Calculated properties

r²SCAN+rVV10 predicts that K3SmAc2S6 in C2/m, No. 12 has a nearest-neighbour bond length d(Sm–S) of 2.83 angstrom, a nearest-neighbour bond length d(Ac–S) of 2.97 angstrom and a nearest-neighbour bond length d(K–S) of 3.18 angstrom.